Computed values

According to r2SCAN+rVV10, a B atom (bonded to 3 Cl, and to Si of the surface) of intact adsorbed BCl3 on adsorbate-free Si(100) with buckled Si-Si dimers in a p(2×2) arrangement (coverage 0.85 per nm²) (remark: at best metastable, as a reacted form is lower) has a shortest B–Cl bond of 1.83 angstrom, a maximum B–Cl bond length of 1.90 angstrom, a B–Si bond length to the surface of 2.04 angstrom and a perpendicular height above the outermost heavy atom of the adsorbate-free substrate of 1.6 angstrom.

According to r2SCAN+rVV10, a B atom (bonded to 3 Cl, and to O of the surface) of intact adsorbed BCl3 on Al2O3 (amorphous, 7.2 surface OH per nm²) (coverage 0.90 per nm²) (remark: one small patch, and a learned potential made the glass; the surface is metastable, as it has a lower form; a bond of the surface opens) has a shortest B–Cl bond of 1.83 angstrom, a maximum B–Cl bond length of 1.89 angstrom, a B–O bond length to the surface of 1.49 angstrom and a perpendicular height above the outermost heavy atom of the adsorbate-free substrate of 0.6 angstrom.

At the r2SCAN+rVV10 level, a B atom (in BCl2; bonded to 2 Cl, and to C of the surface) of reacted BCl3 (split into CH3BCl2 (with CH3 from the slab, with no bond to the surface) and Cl (on Si)) on amorphous SiO2 with a surface Si-CH3 density of 4.1 nm⁻² (coverage 0.69 per nm²) (remark: one small patch, and a learned potential made the glass; other products may be lower) shows a shortest B–Cl bond of 1.75 angstrom, a maximum B–Cl bond length of 1.76 angstrom, a B–C bond length to the surface of 1.55 angstrom and a perpendicular height above the outermost heavy atom of the adsorbate-free substrate of 1.9 angstrom.

According to r2SCAN+rVV10, a B atom (bonded to 2 Cl, and to 2 Cu of the surface) of intact adsorbed BCl2 on clean Cu(111) (coverage 1.14 per nm²) has a shortest B–Cl bond of 1.80 angstrom, a maximum B–Cl bond length of 1.81 angstrom, a distance from B to the nearest surface Cu atom of 2.09 angstrom, a maximum B–Cu bond distance to the substrate of 2.10 angstrom and a perpendicular height above the outermost heavy atom of the adsorbate-free substrate of 1.7 angstrom.

At the r2SCAN+rVV10 level, a B atom (bonded to 3 Cl, and to Ni of the surface) of intact adsorbed BCl3 on bare NiAl(110) surface (coverage 1.08 per nm²) shows a shortest B–Cl bond of 1.82 angstrom, a maximum B–Cl bond length of 1.99 angstrom, a B–Ni bond length to the surface of 2.02 angstrom and a perpendicular height above the outermost heavy atom of the adsorbate-free substrate of 1.9 angstrom.